At the PET-OMat-S (machine-learned potential) level, orthorhombic CrV$_{3}$B$_{2}$ (Fmm2) (remark: doubtful: the cell and its end members may not have kept one structure) shows a formation energy referenced to the I4/mcm phases of Cr$_{2}$B and V$_{2}$B of -4.512 meV per atom.